Computed values

Ru(0001) (clean surface), methoxo(methyl)bis(methylcyclopentadienyl)hafnium adsorbed on a full inhibitor layer of ethanol (bound by EtOH → C2H5O* + ½ H2; 5.7 per nm²), less one molecule per cell,, 1.57 nm² cell
functional: r²SCAN+rVV10
minimum molecule–inhibitor H–H distance: 2.14 Å
vertical distance of the precursor's Hf above the undisturbed layer's highest heavy atom: 3.0 Å
net Bader charge on the adsorbed molecule: 0.00 e

Cu(111) (clean surface), (cyclopentadienyl)tris(dimethylamido)hafnium adsorbed on a full inhibitor layer of butyl(dimethylamino)dimethylsilane (bound by SiMe2(nBu)(NMe2) → SiC8H20N* + ½ H2; 1.3 per nm²), 1.48 nm² cell
functional: r²SCAN+rVV10
minimum molecule–inhibitor H–H distance: 2.22 Å
vertical distance of the precursor's Hf above the undisturbed layer's highest heavy atom: 1.8 Å
net Bader charge on the adsorbed molecule: -0.01 e

clean TiN(100) surface, tetrakis(dimethylamido)hafnium adsorbed on a full inhibitor layer of aniline (bound by aniline → C6H6N* + ½ H2; 4.5 per nm²), less one molecule per cell,, 1.78 nm² cell
functional: r²SCAN+rVV10
minimum molecule–inhibitor H–H distance: 2.11 Å
vertical distance of the precursor's Hf above the undisturbed layer's highest heavy atom: 2.8 Å
net Bader charge on the adsorbed molecule: 0.00 e

W(110) (clean surface), tetrakis(dimethylamido)hafnium adsorbed on a full inhibitor layer of acetic acid (bound by AcOH → C2H3O2* + ½ H2; 7.4 per nm²), less one molecule per cell,, 1.48 nm² cell
functional: r²SCAN+rVV10
minimum molecule–inhibitor H–H distance: 2.16 Å
vertical distance of the precursor's Hf above the undisturbed layer's highest heavy atom: 4.2 Å
net Bader charge on the adsorbed molecule: 0.01 e